Calculated properties

At the GGA-PBEsol level, tin nitride (P6$_{3}$/m) (at 20 GPa, initial structure P63) shows a ρ of 7.441 g/cm3, a mean nearest-neighbor separation of 2.054 Å and a minimum Sn–neighbor distance d$_{min}$ of 2.006 Å. Experiment gives Sn3N4 (γ, spinel, Fd-3m) at ambient pressure a density of 7.42 g/cm³.

At the GGA-PBEsol level, Ga$_{6}$AlSb$_{3}$As$_{4}$ (R3m) shows a ρ of 5.233 g/cm3, a mean nearest-neighbor separation of 2.507 Å, a cell length a of 4.147 Å, a lattice parameter c of 70.98 Å and a mean Sb-site bond distance (CN = 4) of 2.598 Å.

According to GGA-PBE, In$_{2}$BAsSb$_{2}$ (Pm) has a ρ of 5.603 g/cm3, a mean nearest-neighbor separation of 2.459 Å, a cell length a of 7.509 Å, a b lattice parameter of 4.194 Å, a lattice parameter c of 10.52 Å and a conventional-cell β of 91.59 deg.

At the GGA-PBEsol level, cuprous chromite (C2/m) shows a ρ of 5.850 g/cm3, a mean nearest-neighbor separation of 1.872 Å, a cell length a of 4.922 Å, a b lattice parameter of 2.956 Å, a lattice parameter c of 5.961 Å and a conventional-cell β of 105.0 deg.

At the GGA-PBE level, ordered Hf$_{0.5}$Ti$_{0.5}$O$_{2}$ (P4/mmm) shows a ρ of 7.896 g/cm3, a mean nearest-neighbor separation of 2.134 Å, a cell length a of 3.508 Å, a lattice parameter c of 4.962 Å and a mean Ti-site bond distance (CN = 8) of 2.127 Å. Measurements on Hf0.5Ti0.5O2 (Pbcn) find a density of 7.21 g/cm³.

At the r²SCAN level, HfW$_{2}$Si$_{6}$ (C2/m) shows a ρ of 9.218 g/cm3, a mean nearest-neighbor separation of 2.617 Å, a cell length a of 8.588 Å, a b lattice parameter of 3.240 Å, a lattice parameter c of 9.962 Å and a conventional-cell β of 111.8 deg.

At the PBE+D3(BJ) level, ordered NbS$_{0.5}$Se$_{1.5}$ (P-6m2) shows a ρ of 6.098 g/cm3, a mean nearest-neighbor separation of 2.552 Å, a cell length a of 3.398 Å, a lattice parameter c of 24.78 Å and a mean Nb-site bond distance (CN = 6) of 2.563 Å.

According to GGA-PBE, In$_{2}$NAs (P-4m2) has a ρ of 6.003 g/cm3, a mean nearest-neighbor separation of 2.357 Å, a cell length a of 3.959 Å, a lattice parameter c of 5.623 Å and a mean N-site bond distance (CN = 4) of 2.274 Å.

At the r²SCAN level, Bi2SbS3 (P-3m1) shows a ρ of 7.245 g/cm3, a mean nearest-neighbor separation of 2.921 Å, a cell length a of 4.435 Å, a lattice parameter c of 8.555 Å and a mean S-site bond distance (CN = 6) of 2.931 Å.

At the GGA-PBEsol level, MgLu$_{2}$O$_{4}$ (I4/mmm) shows a ρ of 9.102 g/cm3, a mean nearest-neighbor separation of 1.996 Å, a cell length a of 3.731 Å, a lattice parameter c of 11.49 Å and an average first-shell bond length around the Lu site of 2.097 Å.

At the GGA-PBEsol level, TaVC$_{2}$ (R-3m) shows a ρ of 10.74 g/cm3, a mean nearest-neighbor separation of 2.129 Å, a cell length a of 3.049 Å, a lattice parameter c of 14.74 Å and a mean V-site bond distance (CN = 6) of 2.110 Å.

At the GGA-PBE level, TaPtAl2 (I4/mmm) shows a ρ of 11.20 g/cm3, a mean nearest-neighbor separation of 2.815 Å, a cell length a of 4.022 Å, a lattice parameter c of 7.878 Å and a mean Pt-site bond distance (CN = 12) of 2.825 Å.